When Sc2Ag5Al (R-3m) is calculated with GGA-PBE, the a-axis length is 4.701 Å, the c-axis lattice parameter is 23.05 Å, the ρ is 7.408 g/cm^3, the avg. NN distance r_NN is 2.835 Å, the shortest bond length from Sc to its first coordination sphere is 2.840 Å and the maximum first-shell bond length around scandium is 3.347 Å.
When Sc5InN6 (P2/m) is calculated with GGA-PBEsol, the a-axis length is 5.508 Å, the unit cell dimension b is 3.185 Å, the c-axis lattice parameter is 7.778 Å, the ρ is 5.155 g/cm^3, the avg. NN distance r_NN is 2.223 Å and the β angle of the conventional unit cell is 90.31 °.
We ran GGA-PBE on Cs2RbGe3I9 (P-3m1) and found that its electron effective mass m* is 0.11 m_0.
When Hf3SnSe8 (P-3m1) ((0001) biaxial strain, ε = -0.8%) is calculated with PBE+D3(BJ), the strain perpendicular to the (0001) plane is 0.623 %.
When Co2SiGe (P4/mmm) (+2% uniaxial strain along [110]) is calculated with LDA (VWN), the net magnetic moment μ is 0.23 μ_B/atom.
We ran PET-OMat-S (machine-learned potential) on InGaN2 (R-3m) (in the InAlN2 lattice) (remark: without LO-TO splitting) and found that its highest optical phonon frequency at Γ is 585 cm-1.
When In2GaAlO6 (R3) (uniaxial strain ε = -1.2% along [1-100]) is calculated with GGA-PBE, the average transverse strain is 0.383 %.
When Si3N2P2 (P21/m) is calculated with PET-OMat-S (machine-learned potential) (remark: without LO-TO splitting), the highest optical phonon frequency at Γ is 972 cm-1.
When perovskite CaTiO3 (Pnma) ((001) biaxial strain, ε = +1%) is calculated with r²SCAN, the electron effective mass m* is 0.75 m_0.
When Cs2MoNaF6 (Fm-3m) ((111) biaxial strain, ε = -1.2%) is calculated with GGA-PBE, the net magnetic moment μ is 0.30 μ_B/atom.
When BaAl2HfO6 (I-42m) is calculated with GGA-PBE, the directional harmonic mean hole mass ⟨1/m_h*⟩⁻¹ is 0.985 m_0.
When In2TeSe (R3m) is calculated with GW (G0W0 from PBE) (remark: doubtful: the result may have an error that comes from the set-up or the analysis), the calculated minimum direct band gap is 0.193 eV.